Simulation summary

HSE06 predicts that a carbon vacancy close to the interface between a SiO2 overlayer and 4H-SiC(11-20) (5.3 Å into the 4H-SiC from interface 1, at a site bonded to 4 Si) (remark: one site in one model; this method missed its lab check) has a Fermi contact coupling of 29Si at the atom carrying the most spin, charge state -1 of -323.7 MHz.